PET-OMat-S (machine-learned potential) gives LaTeCl (P4/nmm) (-2.4% uniaxial strain along [110]) a lowest optical phonon at the zone centre (negative if imaginary) of 56.90 cm⁻¹.

MACE-MPA-0 (machine-learned potential) predicts that Pt4IrAl3 (P3m1) has a lowest optical phonon at the zone centre (negative if imaginary) of 36.39 cm⁻¹.

SevenNet-0+D3(BJ) (machine-learned potential) gives YGa3N4 (P3m1) a lowest optical phonon at the zone centre (negative if imaginary) of 49.62 cm⁻¹.

DFT (PBEsol) gives AgCs2AsCl6 (P4/mmm) a lowest optical phonon at the zone centre (negative if imaginary) of -79.76 cm⁻¹.